DFT results

Task: estimate the r²SCAN with spin–orbit coupling result for YAu3F12 (R-3c).
Answer: valence-band spin-splitting energy 0.00 meV, α (VB spin splitting) 0.00 eV Å, conduction band spin-splitting energy 0.00 meV and CB spin-splitting coefficient α 0.00 eV Å